Task: estimate the MS-B86bl result for a (010)-oriented surface of Pu (Fddd, orthorhombic) (6.9 Å thick).
Answer: workfunction 2.92 eV

Q: What does DFT-r2SCAN give for CuLa3 (Imm2, orthorhombic)?
A: The a-axis length is 3.684 Å, the b is 11.36 Å, the c-axis lattice parameter is 5.781 Å, the crystal density is 6.593 g cm⁻³, the average distance from each atom to its closest neighbor is 3.051 Å and the minimum atomic pair distance r_min is 3.044 Å.

Q: What does rVV10 give for Ga incorporated on the Ta sublattice (Ga_Ta) (site 3 of 3) in TaSe2 (P-6m2, hexagonal) (site fraction 1/12)?
A: The density of states within about 0.4 eV of the Fermi energy is 0.614 states/eV per atom.

Q: What does DFT-PBEsol give for a (100)-oriented surface of InNi2Np2 (P4/mbm, tetragonal) (10.5 Å thick) (remark: not the ground state)?
A: The net magnetic moment μ is 1.52 Bohr magnetons per atom.

Task: estimate the DFT-PBEsol result for AlGa3P2As2 (P-1).
Answer: atomic volume 21.7 Å³/atom

Q: What does DFT-HSE06 give for Ga incorporated on the Zn sublattice (Ga_Zn) (site 1 of 3) in Zn3Hg2CdS6 (P3m1, trigonal) (site fraction 1/12)?
A: The energy of substitution is 1.24 eV.

Q: What does TASK give for a (110)-oriented surface of SnPb5S6 (P2/m, monoclinic) (10.8 Å thick)?
A: The E_vac − E_CBM is 3.14 eV.

Q: What does DFT-r2SCAN give for CoFe6MnB4 (Cmm2, orthorhombic)?
A: The a-axis length is 4.214 Å, the b is 7.219 Å and the c-axis lattice parameter is 7.242 Å.

Task: estimate the r2SCAN+D3(BJ)-ATM result for a neutral vacancy on the Si sublattice (V_Si) (6-fold site) in Pt4ScMgSi2 (Amm2, orthorhombic) (24-atom simulation cell).
Answer: density of states within about 0.4 eV of the Fermi energy 0.366 states/eV per atom

Task: estimate the DFT-r2SCAN result for Bi substituting for Pd (site 1 of 2) in Pd3NiSe4 (P42/m) (1 in 12).
Answer: a-axis length 6.872 Å, c-axis lattice parameter 6.815 Å, average distance from the dopant site to its 4 nearest neighbors 2.840 Å and relative variation of the volume per atom 3.714 %

Q: What does DFT-HSE06 give for F incorporated on the O sublattice (F_O) (site 5 of 7) in Ti13Ba2O22 (Cmce, orthorhombic) (site fraction 1/44) (remark: doubtful: the cell isn't fully relaxed)?
A: The theoretical widest gap in the density of states around E_F is 0.274 eV and the theoretical E_LUMO − E_HOMO is 0.000 eV.

Task: estimate the DFT-PBEsol result for Si substituting for Al in Zr2VAl3 (R-3m) (1 in 12).
Answer: energy of substitution -0.64 eV

Task: estimate the DD-r2SCANH result for GeSi5 (R3, rhombohedral).
Answer: theoretical widest gap in the density of states around E_F 0.978 eV and theoretical E_LUMO − E_HOMO 0.978 eV

Q: What does mTASK give for Ge incorporated on the Nb sublattice (Ge_Nb) in fergusonite NbLuO4 (C2/c, monoclinic) (site fraction 1/4)?
A: The net μ_spin per cell is 1 Bohr magnetons and the highest spin moment of any atom is 0.215 Bohr magnetons.

Task: estimate the DFT-HSE06 result for Ba3Sr3Ir3Al2Ga (Cm).
Answer: theoretical bandgap energy 0.00 eV

Task: estimate the DFT-PBEsol result for a (11-20)-oriented surface of PtCaP (P63/mmc, hexagonal) (6.0 Å thick).
Answer: workfunction 3.97 eV

Q: What does DFT-HSE06 give for a (11-20)-oriented surface of AgCo (P3m1, trigonal) (8.1 Å thick) (remark: doubtful: the cells may be in different spin or electronic states, so their differences needn't come from the stated change)?
A: The density of states within about 0.2 eV of the Fermi energy is 0.262 states/eV per atom, the spin polarization P close to the Fermi level is -9.57 % and the highest spin moment of any atom is 2.218 Bohr magnetons.

Q: What does DFT-r2SCAN give for Rb2RhF6 (P-3m1)?
A: The theoretical bandgap energy is 0.39 eV.

Task: estimate the PET-OMat-S (machine-learned potential) result for NiGaSnSiO6 (R3).
Answer: incompressibility 155 GPa

Task: estimate the DFT-r2SCAN result for TlAuSb (Pna21, orthorhombic).
Answer: heat of formation -0.12 eV per atom

Task: estimate the DFT-PBEsol result for the (001) surface of VSnS4 (P21/c) (12.4 Å film).
Answer: net magnetic moment μ 0.15 Bohr magnetons per atom

Task: estimate the DFT-HSE06 result for Zn incorporated on the Mo sublattice (Zn_Mo) (site 1 of 2) in MoN (P63/mmc, hexagonal) (with 6.25% zinc).
Answer: density of states within about 0.4 eV of the Fermi energy 0.272 states/eV per atom

Task: estimate the r2SCAN+D3(BJ)+SOC result for Ag7ZnPt (Imm2, orthorhombic) (remark: doubtful: it includes the strain energy of another functional's geometry).
Answer: heat of formation -0.03 eV per atom

Q: What does DFT-PBEsol give for a neutral vacancy on the Pt sublattice (V_Pt) in Zn3NiPt2La3 (P-62m, hexagonal) (supercell size: 27 atoms, reference: pure elements)?
A: The formation energy is 2.13 eV.